DFT results

crystal  symmetry  functional  bulk elastic modulus [GPa]
La₂GeSiO₇  Cm  MACE-MPA-0 (machine-learned potential)  104